Simulation summary

Task: estimate the r2SCAN+rVV10 result for a shorted metal-ferroelectric-metal structure of Pca2_1 Hf0.5Zr0.5O2(001) with O-terminated RuO2(100) as top and bottom electrodes (8 cation planes thick, ordered alloy, rutile RuO2 strained to fit the film, abrupt single-domain model, polarization counted from cubic fluorite, with 1/2 H added for each outermost cation at its top interface, polarized away from the top interface, planes counted from the interface that the polarization points away from) (remark: not checked against measurements).
Answer: cation–anion polar displacement along the film normal in cation plane 2 0.19 Å, cation–anion polar displacement along the film normal in cation plane 3 0.23 Å, cation–anion polar displacement along the film normal in cation plane 4 0.23 Å, cation–anion polar displacement along the film normal in cation plane 5 0.23 Å, cation–anion polar displacement along the film normal in cation plane 6 0.23 Å and cation–anion polar displacement along the film normal in cation plane 7 0.22 Å